Crystal  Space group  Method  ρλ along the worst axis [×10⁻¹⁶ Ω m²]
BiSnMg4  C2/c  DFT (r2SCAN)  27.4